First-principles data

NaBiMn2O6 (space group R-3) / r²SCAN / net moment 0.00 μB per atom
Ca2AsBr (space group R-3m) / HSEsol / volume 27.6 Å³ per atom
Re3S4Br (space group P-1) / GGA-PBE / volume 25.0 Å³ per atom
RbCr5Te4Se4 (space group C2/m) / r²SCAN / net moment 1.07 μB per atom